| formula | space group | system | theory | remark | result |
|---|---|---|---|---|---|
| B4 ZnO | - | boron replacing oxygen, 1×10²⁰ cm⁻³ defects in the +3 charge state, B displaced on relaxation into an interstitial–vacancy-like pair, without phonon–carrier scattering | PBEsol (partly with r2SCAN force constants) + T-matrix and Boltzmann transport | the same calculation in r2SCAN missed its lab check on dopants that give free carriers; the defect's scattering is probably a little low; from a small supercell, whose images affect the defect strongly; the longest shear waves are probably too slow; the force constants are rough | mean phonon-defect scattering rate from the force-constant change alone (0.5 THz) 0.30 ns⁻¹; mean phonon-defect scattering rate from the force-constant change alone (1 THz) 4.7 ns⁻¹ |
| ZnTe | F-43m | aluminum replacing zinc, net charge +1 per defect, number density 1 x 10^20/cm^3, scattering by free charge carriers excluded | r2SCAN + T-matrix and Boltzmann transport | this method missed its lab check on dopants that give free carriers; the defect's scattering is probably a little low | mean phonon-defect scattering rate from the force-constant change alone (0.5 THz) 0.014 ns⁻¹; mean phonon-defect scattering rate from the force-constant change alone (1 THz) 0.31 ns⁻¹; mean phonon-defect scattering rate from the force-constant change alone (1.5 THz) 4.5 ns⁻¹; mean phonon-defect scattering rate from the force-constant change alone (2 THz) 12 ns⁻¹ |
| zinc-blende AlAs | F-43m | interstitial F, charge -1, no free-carrier scattering, 1e20 defects/cm³ | HSE06 (partly with r2SCAN force constants) + T-matrix and Boltzmann transport | the same calculation in r2SCAN missed its lab check on dopants that give free carriers; the defect's scattering is probably a little low | mean phonon-defect scattering rate from the force-constant change alone (0.5 THz) 0.016 ns⁻¹; mean phonon-defect scattering rate from the force-constant change alone (1 THz) 0.29 ns⁻¹; mean phonon-defect scattering rate from the force-constant change alone (1.5 THz) 1.9 ns⁻¹; mean phonon-defect scattering rate from the force-constant change alone (2 THz) 12 ns⁻¹; mean phonon-defect scattering rate from the force-constant change alone (3 THz) 62 ns⁻¹; mean phonon-defect scattering rate from the force-constant change alone (4 THz) 46 ns⁻¹ |
| α-GaN | - | aluminum in an interstitial position, net charge +1 per defect, number density 1 x 10^20/cm^3, scattering by free charge carriers excluded | r2SCAN + T-matrix and Boltzmann transport | this method missed its lab check on dopants that give free carriers; the defect's scattering is probably a little low | mean phonon-defect scattering rate from the force-constant change alone (1 THz) 0.28 ns⁻¹; mean phonon-defect scattering rate from the force-constant change alone (1.5 THz) 5.8 ns⁻¹; mean phonon-defect scattering rate from the force-constant change alone (2 THz) 230 ns⁻¹; mean phonon-defect scattering rate from the force-constant change alone (3 THz) 18 ns⁻¹; mean phonon-defect scattering rate from the force-constant change alone (4 THz) 66 ns⁻¹; mean phonon-defect scattering rate from the force-constant change alone (6 THz) 98 ns⁻¹ |
| 4H-SiC | P63mc | Sc on C's site, 4H polytype, hexagonal (h) C site, charge +3, 2 unpaired electrons, Sc relaxed off the site, like an interstitial beside a vacancy, no free-carrier scattering, 1e20 defects/cm³ | HSE06 (partly with r2SCAN force constants) + T-matrix and Boltzmann transport | the same calculation in r2SCAN missed its lab check on dopants that give free carriers; the defect's scattering is probably a little low; leaves out scattering by the defect's spin or reorientation; from a small supercell, whose images affect the defect strongly | mean phonon-defect scattering rate from the force-constant change alone (2 THz) 0.79 ns⁻¹; mean phonon-defect scattering rate from the force-constant change alone (3 THz) 5.8 ns⁻¹; mean phonon-defect scattering rate from the force-constant change alone (4 THz) 43 ns⁻¹; mean phonon-defect scattering rate from the force-constant change alone (6 THz) 230 ns⁻¹; mean phonon-defect scattering rate from the force-constant change alone (8 THz) 180 ns⁻¹; mean phonon-defect scattering rate from the force-constant change alone (12 THz) 210 ns⁻¹ |
| zinc-blende GaSb | - | hydrogen in an interstitial position, net charge +1 per defect, number density 1 x 10^20/cm^3, scattering by free charge carriers excluded | r2SCAN + T-matrix and Boltzmann transport | this method missed its lab check on dopants that give free carriers; the defect's scattering is probably a little low; rough, as an atom is too loosely held to be harmonic | mean phonon-defect scattering rate from the force-constant change alone (0.5 THz) 0.031 ns⁻¹; mean phonon-defect scattering rate from the force-constant change alone (1 THz) 0.86 ns⁻¹; mean phonon-defect scattering rate from the force-constant change alone (1.5 THz) 37 ns⁻¹; mean phonon-defect scattering rate from the force-constant change alone (2 THz) 21 ns⁻¹; mean phonon-defect scattering rate from the force-constant change alone (3 THz) 2.2 ns⁻¹ |
| cubic BP | - | cobalt in an interstitial position, charge state +1, 2 unpaired electrons, free-carrier scattering neglected, defect concentration 1 × 10²⁰ cm⁻³ | r2SCAN + T-matrix and Boltzmann transport | this method missed its lab check on dopants that give free carriers; leaves out scattering by the defect's spin or reorientation | mean phonon-defect scattering rate from the force-constant change alone (1.5 THz) 0.0080 ns⁻¹; mean phonon-defect scattering rate from the force-constant change alone (2 THz) 0.026 ns⁻¹; mean phonon-defect scattering rate from the force-constant change alone (3 THz) 0.15 ns⁻¹; mean phonon-defect scattering rate from the force-constant change alone (4 THz) 0.56 ns⁻¹; mean phonon-defect scattering rate from the force-constant change alone (6 THz) 6.8 ns⁻¹; mean phonon-defect scattering rate from the force-constant change alone (8 THz) 49 ns⁻¹ |
| β-Ga2O3 | C2/m | interstitial As, charge +5, no free-carrier scattering, 1e20 defects/cm³ | r2SCAN + T-matrix and Boltzmann transport | this method missed its lab check on dopants that give free carriers; the defect's scattering is probably a little low; the longest shear waves are probably too slow | mean phonon-defect scattering rate from the force-constant change alone (1 THz) 2.2 ns⁻¹ |
| alpha-Al2O3 | R-3c | zirconium replacing aluminum, 1 × 10²⁰ cm⁻³ neutral defects, each with 1 unpaired spin | PBEsol (partly with r2SCAN force constants) + T-matrix and Boltzmann transport | the same calculation in r2SCAN missed its lab check; leaves out scattering by the defect's spin or reorientation; sensitive to a small gap between the defect's levels | mean phonon-defect scattering rate from the force-constant change alone (2 THz) 1.6 ns⁻¹; mean phonon-defect scattering rate from the force-constant change alone (3 THz) 9.7 ns⁻¹; mean phonon-defect scattering rate from the force-constant change alone (4 THz) 39 ns⁻¹; mean phonon-defect scattering rate from the force-constant change alone (6 THz) 180 ns⁻¹; mean phonon-defect scattering rate from the force-constant change alone (8 THz) 130 ns⁻¹; mean phonon-defect scattering rate from the force-constant change alone (12 THz) 140 ns⁻¹ |
| B3 AlSb | - | tantalum replacing aluminum, neutral charge state, spin moment 2 μB, defect density 1×10²⁰ cm⁻³ | PBEsol (partly with r2SCAN force constants) + T-matrix and Boltzmann transport | the same calculation in r2SCAN missed its lab check; leaves out scattering by the defect's spin or reorientation | mean phonon-defect scattering rate from the force-constant change alone (0.5 THz) 0.090 ns⁻¹; mean phonon-defect scattering rate from the force-constant change alone (1 THz) 2.4 ns⁻¹; mean phonon-defect scattering rate from the force-constant change alone (1.5 THz) 39 ns⁻¹; mean phonon-defect scattering rate from the force-constant change alone (2 THz) 44 ns⁻¹; mean phonon-defect scattering rate from the force-constant change alone (3 THz) 11 ns⁻¹ |
| GaInZnO4 | R3m | gadolinium replacing zinc, ordered model, q = +1, n_def = 1×10²⁰ cm⁻³, without phonon-carrier scattering | HSE06 (partly with r2SCAN force constants) + T-matrix and Boltzmann transport | the same calculation in r2SCAN missed its lab check on dopants that give free carriers; the defect's scattering is probably a little low; the real, disordered material conducts heat much less well | mean phonon-defect scattering rate from the force-constant change alone (0.5 THz) 0.062 ns⁻¹; mean phonon-defect scattering rate from the force-constant change alone (1 THz) 0.98 ns⁻¹; mean phonon-defect scattering rate from the force-constant change alone (1.5 THz) 8.5 ns⁻¹; mean phonon-defect scattering rate from the force-constant change alone (2 THz) 12 ns⁻¹; mean phonon-defect scattering rate from the force-constant change alone (3 THz) 53 ns⁻¹; mean phonon-defect scattering rate from the force-constant change alone (4 THz) 23 ns⁻¹ |
| zinc-blende ZnSe | F-43m | arsenic replacing zinc, net charge +1 per defect, number density 1 x 10^20/cm^3, scattering by free charge carriers excluded | PBEsol (partly with r2SCAN force constants) + T-matrix and Boltzmann transport | the same calculation in r2SCAN missed its lab check on dopants that give free carriers; the defect's scattering is probably a little low; from a small supercell, whose images affect the defect strongly | mean phonon-defect scattering rate from the force-constant change alone (0.5 THz) 0.36 ns⁻¹; mean phonon-defect scattering rate from the force-constant change alone (1 THz) 13 ns⁻¹; mean phonon-defect scattering rate from the force-constant change alone (1.5 THz) 98 ns⁻¹; mean phonon-defect scattering rate from the force-constant change alone (2 THz) 40 ns⁻¹; mean phonon-defect scattering rate from the force-constant change alone (3 THz) 12 ns⁻¹ |